molybdenum diphosphide (Cmc2$_1$), (010) surface plane, film thickness 22.3 Å by r2SCAN => average distance from each atom to its closest neighbor 2.264 Å, geometric slab thickness excluding atomic radii 21.26 Å, minimum interatomic distance 2.140 Å
ZrRe2 (P63/mmc), (10-10) surface, 9.2 Å film by PBE => average distance from each atom to its closest neighbor 2.708 Å, geometric slab thickness excluding atomic radii 7.383 Å, minimum interatomic distance 2.536 Å
PbSiC$_2$ (R3m), (11-20) surface plane, film thickness 5.1 Å by PBE => average distance from each atom to its closest neighbor 1.868 Å, geometric slab thickness excluding atomic radii 4.087 Å, minimum interatomic distance 1.461 Å
Zn$_2$GeS$_4$ (I-42m), (101) surface plane, film thickness 9.3 Å by LDA => average distance from each atom to its closest neighbor 2.210 Å, geometric slab thickness excluding atomic radii 8.290 Å, minimum interatomic distance 2.159 Å
ZrTiSi$_2$ (Pmc2$_1$), (010) surface plane, film thickness 15.5 Å by PBE => average distance from each atom to its closest neighbor 2.532 Å, geometric slab thickness excluding atomic radii 14.49 Å, minimum interatomic distance 2.388 Å
GaBSb$_2$ (P3m1), (11-20) surface plane, film thickness 4.0 Å by PBEsol => average distance from each atom to its closest neighbor 2.296 Å, geometric slab thickness excluding atomic radii 2.901 Å, minimum interatomic distance 2.192 Å
β-brass (CuZn) (Pm-3m), (110) surface plane, film thickness 8.2 Å by PBEsol => average distance from each atom to its closest neighbor 2.521 Å, geometric slab thickness excluding atomic radii 6.538 Å, minimum interatomic distance 2.511 Å
zinc-blende ZnTe, (110) surface plane, film thickness 6.6 Å by PBE => average distance from each atom to its closest neighbor 2.622 Å, geometric slab thickness excluding atomic radii 4.697 Å, minimum interatomic distance 2.607 Å
elemental antimony, (0001) surface slab, thickness of about 7 Å, with substitution of the outermost Sb by As by PBEsol => average distance from each atom to its closest neighbor 2.802 Å, thickness between the outermost atoms 4.802 Å, substituent–host NN distance in the slab 2.802 Å
ditantalum pentoxide, (010) surface slab, thickness of about 13 Å, with substitution of the outermost O by S by PBEsol => average distance from each atom to its closest neighbor 2.026 Å, thickness between the outermost atoms 12.94 Å, substituent–host NN distance in the slab 2.234 Å
Ga$_4$AlSb$_5$ (Imm2), (100) surface plane, film thickness 8.8 Å by PBE => average distance from each atom to its closest neighbor 2.676 Å, geometric slab thickness excluding atomic radii 7.210 Å, minimum interatomic distance 2.664 Å
cubic boron nitride, (110) surface plane, film thickness 5.1 Å by r2SCAN => average distance from each atom to its closest neighbor 1.482 Å, geometric slab thickness excluding atomic radii 3.814 Å, minimum interatomic distance 1.456 Å